Computed values

Calculations on L12 Fe$_3$Ga (uniaxial ε_[001] = +3%, ε$_⊥$ = 0) with WC yield a net moment of 1.73 μB per atom.

With DFT (PBE), we obtain for YTiZr$_2$ [P3m1] ((0001) biaxial strain, ε = -0.5%) a strain normal to the (0001) plane of 0.390 %.

Calculations on Ni$_6$SbS$_2$ [I4mm] with WC yield a volume of 13.1 Å³ per atom.

With HSE06@PBE, we obtain for LaLuO$_3$ (lanthanum lutetium oxide) [P3m1] a calculated smallest direct gap of 6.074 eV. Measurements on LaLuO3 (perovskite, Pnma) find an optical gap of 5.6 eV.